When W on Si's site in 4H-SiC (P63mc) (4H polytype, charge 0, spin 1, on the quasi-cubic site of Si, about C3v symmetry, nucleus: C with 3 Si at 1.87 to 1.88 Å and 1 W at 2.07 Å, 2.07 Å from the atom with the most spin) is calculated with HSE06, the smallest-magnitude principal value of the ¹³C hyperfine tensor is -15.2 MHz, the middle principal component of the carbon-13 HFC tensor (ordered by magnitude) is -15.2 MHz, the principal ¹³C hyperfine coupling constant of largest magnitude is -16.0 MHz and the core spin-polarisation contribution to the ¹³C Fermi contact term is 0.86 MHz.